DFT results

Formula, Space group, System, Functional, Remark, Result
Cu6AsPS4Se4, Amm2, -, MACE-MPA-0 (machine-learned potential), -, mean atomic volume 19.8 Å³/atom
Zr2PtPdGa2, P-6m2, "(11-20) surface, 4.5 Å film", DFT (r2SCAN), -, ⟨d_NN⟩ 2.738 Å; slab thickness d between the centres of the outermost atoms 2.897 Å; min. internuclear distance 2.697 Å
V-phase Sc₂AlSi₂, -, "(100)-oriented surface, 13.1 Å thick film", hybrid DFT (HSE06), -, N(E) within ~0.2 eV of E_F 0.350 states/eV per atom
Pd₃Ni, "I4/mmm, No. 139", "(100)-oriented surface, 7.6 Å thick film", vdW-DF-cx, -, net magnetization 0.42 Bohr magnetons per atom
Ir₃Si₂, "P3̄m1, No. 164", "(112̄0)-oriented surface, 7.9 Å thick film", optB86b-vdW, doubtful: it includes the strain energy of another functional's geometry, specific surface energy 2.47 J/m²
MgCd₅S₂Se₄, "R3, No. 146", "neutral S vacancy (V_S) (next to 4 Cd), cell size N_atoms = 24", hybrid DFT (HSE06), -, theoretical largest energy gap near the Fermi level 2.134 eV; theoretical energy of the lowest unoccupied state relative to the highest occupied state 2.134 eV
CaAl₃Ge, "P1, No. 1", -, DFT (PBEsol), -, N(E) within ~0.4 eV of E_F 0.430 states/eV per atom
Mn₃Si₄, "I4/mmm, No. 139", -, DFT (r2SCAN), -, ΔH_f -0.20 eV/atom
Sr₂Cu₃Se₂O₂, "I4/mmm, No. 139", "neutral Cu vacancy (V_Cu) (4-fold site), cell size N_atoms = 36", hybrid DFT (HSE06), "doubtful: a missing or small moment may come from starting with too little spin, or none", N(E) within ~0.4 eV of E_F 0.176 states/eV per atom
Hf₆C₅, "R3̄m, No. 166", "neutral C vacancy (V_C) (5-fold site), C-rich case, periodic cell with 33 atoms", DFT (r2SCAN), -, formation energy E_f 0.53 eV
PtPd₁₄Bi, "Amm2, No. 38", "neutral Pt-on-Pd antisite (Pt_Pd) (site 2 of 7), 32-atom supercell, referenced to the pure elements", hybrid DFT (HSE06), doubtful: it includes the strain energy of another functional's geometry, formation energy E_f 0.03 eV
Ba₅Ga₅Si, "P6̄m2, No. 187", "Sn at the Si position (Sn_Si), substitution level 1/4", DFT (r2SCAN), doubtful, N(E) within ~0.4 eV of E_F 0.333 states/eV per atom
MnFe6Al5, Cmmm, -, DFT (r2SCAN), doubtful: it relaxed to a cell whose proportions differ from the given one's by over 8%, N(E) within ~0.4 eV of E_F 0.666 states/eV per atom; spin polarisation in the vicinity of the Fermi level -40.52 %; largest single-site spin moment (m_max) 3.336 μ_B
CoNiAuAgSn₄, "Cm, No. 8", -, DFT (r2SCAN), -, polycrystalline shear wave velocity 2.055 km/s; Debye temperature derived from elastic moduli 254.7 K
Sb₂Si₃S₉, "P6₃/m, No. 176", -, DSH, -, theoretical band-gap energy 3.25 eV
HfTi₂Sb, "Cmcm, No. 63", "(001)-oriented surface, 3.9 Å thick film", hybrid DFT (HSE06), -, N(E) within ~0.2 eV of E_F 1.125 states/eV per atom
Sr₂PdZn, "R3m, No. 160", "(112̄0)-oriented surface, 8.8 Å thick film", DFT (PBEsol), -, electron work function 2.95 eV
Fe2Pt5Ni3, P4/mmm, -, DFT (PBEsol), without LO-TO splitting, highest Γ-point phonon frequency 262 1/cm
Y₂BiTe, "R3̄m, No. 166", "(112̄0)-oriented surface, 10.9 Å thick film", hybrid DFT (HSE06), -, N(E) within ~0.2 eV of E_F 0.464 states/eV per atom
InGa₃TeSe₃, "P3m1, No. 156", "I at the Se position (I_Se) (site 2 of 3), substitution level 1/12", r²SCAN+D3(BJ), doubtful, substitution energy E_sub 1.32 eV
CaRhN, "P4/mmm, No. 123", "(110)-oriented surface, 12.6 Å thick film", DFT (r2SCAN), -, N(E) within ~0.2 eV of E_F 0.371 states/eV per atom
Zr₂V₃W, "R3̄m, No. 166", -, rev-vdW-DF2, -, N(E) within ~0.4 eV of E_F 1.407 states/eV per atom
Sr₂Pd₂Zn₃, "C2/m, No. 12", "(110)-oriented surface, 11.4 Å thick film", DFT (LDA), -, electron work function 2.31 eV
Cs₂Rb₂OBr₂, "I4/mmm, No. 139", -, PBE0-1/3, -, theoretical band-gap energy 3.43 eV